Computed values

Compound & Symmetry & Case & Functional & Remark & Result \\
\hline
bare Pt(111) surface & - & one impact of a neutral 14.3 eV Xe atom, 45° off normal, 0 K slab, initial line of flight 1.61 and 0.84 Å from two Pt atoms of the top layer, depth z positive into the slab from the outermost host atom & r2SCAN molecular dynamics & one trajectory, not a mean & distance from the impinging particle to its closest neighbor after 1.3 fs of simulation time 4.45 Å; distance from the impinging particle to its closest neighbor after 16.5 fs of simulation time 4.07 Å; distance from the impinging particle to its closest neighbor after 30.6 fs of simulation time 3.55 Å; distance from the impinging particle to its closest neighbor after 44.8 fs of simulation time 2.98 Å; distance from the impinging particle to its closest neighbor after 59 fs of simulation time 2.47 Å; distance from the impinging particle to its closest neighbor after 74 fs of simulation time 2.10 Å \\
hydroxylated monoclinic ZrO2(-111), with 4.5 bridging OH per nm² & - & reaction O-H* + Zr(NEtMe)4 → O-Zr(NEtMe)3* + HNEtMe (first ligand exchange), 1.33 nm² cell & RPBE//r2SCAN+rVV10 & not checked against measurements & adsorption energy before reaction (negative if bound) 1.65 eV; reaction energy from separated reactants to separated products -0.16 eV; ΔE$_{rxn}$ from the separated reactants to the separated products, at the most favourable site found -0.60 eV; reaction energy to the adsorbed product state, referenced to the separated reactants, before desorption 0.67 eV; energy needed to release the adsorbed product into the gas phase -0.83 eV \\
Ca$_2$ZrO$_4$ (Ruddlesden-Popper) & - & stress-free, space group Pbca, the ideal Ruddlesden-Popper cell's axes a ≤ b & PBEsol & the same calculation in PBEsol on the r2SCAN+rVV10 structure missed its lab check & ion-clamped dielectric constant in the a direction 4.21; high-frequency relative permittivity ε$_∞$ in the b direction 4.21; optical permittivity ε$_∞$ along c 4.10 \\
tantalum heminitride & P-3m1 & randomly distributed W_Ta substitutional defects, c = 3.0/100 per lattice site, or 5% relative to Ta sites only & PBEsol & - & minimum W–W nearest-neighbor distance 2.98 Å; shortest W–N distance 2.14 Å; shortest W–Ta distance 2.90 Å; minimum N–N nearest-neighbor distance 3.02 Å; shortest N–Ta distance 2.12 Å; minimum Ta–Ta nearest-neighbor distance 2.91 Å \\